Ru3Pt5 [P4/mmm, tetragonal] / PET-OMat-S (machine-learned potential) (remark: without LO-TO splitting) / highest-frequency Γ mode without LO–TO splitting: 204 cm-1